DFT results

compound, symmetry, case, theory, remark, result
Bi2NaO6Ta, R3, "neutral O monovacancy (2-fold site), supercell of 40 atoms", RS-DDH, -, calculated widest DOS gap near the Fermi level EF 2.404 eV; calculated HOMO-LUMO gap 2.404 eV
BiMo2N6Y, C2/c, -, PET-MAD-S 1.6 (machine-learned potential), -, average volume per atom 15 A^3/atom
Co3Ga2V (1 0 1), P4/mmm, 10.4 Å thin film, r2SCAN, -, specific surface energy 2.4 J m⁻²
Al8BaCa3, Cm, "substitutional Zn on the Al site (site 2 of 4), 1 out of 24", HSE06, -, substitution energy E_sub 0.2 eV
NaO (11-20), P6_3/mmc, 5.5 Å thin film, HISS, -, electron affinity (EA) 1.1 eV
O4TiW, P2_1, "neutral Ti antisite on the W site, supercell of 24 atoms", r2SCAN+rVV10, -, calculated widest DOS gap near the Fermi level EF 2.214 eV; calculated HOMO-LUMO gap 0.000 eV
PtNi2Cu3, R-3m, -, MACE-MPA-0 (machine-learned potential), without LO-TO splitting, highest optical phonon frequency at Γ 249 cm-1
Si3Zr5, Fmmm, "substitutional Ga on the Si site (9-fold site), 1 out of 12", r2SCAN, -, DOS within ~0.4 eV of EF 0.909 states/eV per atom